Computed values

When the (010) face of triclinic LaSeO3F (P-1) (13.4 Å film) is calculated with PBEsol, the electron affinity is 1.55 eV.